Calculated properties

substrate-free ZrO2 film 6 cation layers thick, cut parallel to the (001) plane of the antipolar Pbca crystal, clean surfaces, biaxial strain ε = +3%, indices of the 10.1 × 5.3 × 5.1 Å bulk cell / r2SCAN+rVV10 (remark: the same calculation in HSE06 missed its lab check; the k-mesh can miss a band edge) / ionisation energy (from the bulk band edge, mean of both faces): 8.09 eV